{"formula": "brannerite-type MgV2O6", "xc": "NEVPT2", "Ni²⁺ ³T_2 absorption band energy [eV]": 0.94, "Ni²⁺ ³T_1(F) absorption band energy [eV]": 1.63, "ligand-field excitation energy to the ³T_1(P) state of nickel(II) [eV]": 3.28}
{"formula": "MgCr2O7", "sg": "Pa-3", "xc": "NEVPT2", "Ni²⁺ ³T_2 absorption band energy [eV]": 1.16, "Ni²⁺ ³T_1(F) absorption band energy [eV]": 1.95, "ligand-field excitation energy to the ³T_1(P) state of nickel(II) [eV]": 3.55}
{"formula": "MgTiTeO6", "sg": "P321", "xc": "NEVPT2", "Ni²⁺ ³T_2 absorption band energy [eV]": 0.83, "Ni²⁺ ³T_1(F) absorption band energy [eV]": 1.43, "ligand-field excitation energy to the ³T_1(P) state of nickel(II) [eV]": 3.10}
{"formula": "MgMo2O7", "sg": "P21/c", "xc": "NEVPT2", "Ni²⁺ ³T_2 absorption band energy [eV]": 1, "Ni²⁺ ³T_1(F) absorption band energy [eV]": 1.71, "ligand-field excitation energy to the ³T_1(P) state of nickel(II) [eV]": 3.33}
{"formula": "MgPdTeO6", "sg": "P-31c", "xc": "NEVPT2", "Ni²⁺ ³T_2 absorption band energy [eV]": 0.78, "Ni²⁺ ³T_1(F) absorption band energy [eV]": 1.34, "ligand-field excitation energy to the ³T_1(P) state of nickel(II) [eV]": 3.04}
{"formula": "MgO", "sg": "Fm-3m", "xc": "NEVPT2", "Ni²⁺ ³T_2 absorption band energy [eV]": 1.14, "Ni²⁺ ³T_1(F) absorption band energy [eV]": 1.95, "ligand-field excitation energy to the ³T_1(P) state of nickel(II) [eV]": 3.49}
{"formula": "MgPdUO6", "sg": "P312", "xc": "NEVPT2", "Ni²⁺ ³T_2 absorption band energy [eV]": 0.80, "Ni²⁺ ³T_1(F) absorption band energy [eV]": 1.38, "ligand-field excitation energy to the ³T_1(P) state of nickel(II) [eV]": 3.06}
{"formula": "MgCrO4", "sg": "R-3c", "xc": "NEVPT2", "Ni²⁺ ³T_2 absorption band energy [eV]": 1.13, "Ni²⁺ ³T_1(F) absorption band energy [eV]": 1.90, "ligand-field excitation energy to the ³T_1(P) state of nickel(II) [eV]": 3.49}
{"formula": "MgSO4", "sg": "Pnma", "xc": "NEVPT2", "Ni²⁺ ³T_2 absorption band energy [eV]": 0.77, "Ni²⁺ ³T_1(F) absorption band energy [eV]": 1.41, "ligand-field excitation energy to the ³T_1(P) state of nickel(II) [eV]": 3.10}
{"formula": "ZnMo2O7", "sg": "Pa-3", "xc": "NEVPT2", "Ni²⁺ ³T_2 absorption band energy [eV]": 1.05, "Ni²⁺ ³T_1(F) absorption band energy [eV]": 1.77, "ligand-field excitation energy to the ³T_1(P) state of nickel(II) [eV]": 3.39}
{"formula": "Mg2ZnTe3O12", "sg": "C2/m", "xc": "NEVPT2", "Ni²⁺ ³T_2 absorption band energy [eV]": 0.65, "Ni²⁺ ³T_1(F) absorption band energy [eV]": 1.14, "ligand-field excitation energy to the ³T_1(P) state of nickel(II) [eV]": 2.88}